According to r²SCAN+rVV10, Mg2SiSe4 (I-42m) has a ⟨V_Bader⟩(Mg) of 6.9 Å³, a ⟨V_Bader⟩(Si) of 8.3 Å³ and a ⟨V_Bader⟩(Se) of 40.9 Å³.

According to r2SCAN meta-GGA, La3Pd4 (Cmcm) has a ⟨V_Bader⟩(La) of 22.5 Å³ and a ⟨V_Bader⟩(Pd) of 24.8 Å³.

At the r²SCAN+rVV10 level, C7H8O3 (P2_1/c) shows a ⟨V_Bader⟩(C) of 8.3 Å³, a ⟨V_Bader⟩(H) of 5.5 Å³ and a ⟨V_Bader⟩(O) of 15.9 Å³.

According to r2SCAN meta-GGA, MgPd3B (Cc) has a ⟨V_Bader⟩(Mg) of 5.7 Å³, a ⟨V_Bader⟩(Pd) of 18.9 Å³ and a ⟨V_Bader⟩(B) of 7.1 Å³.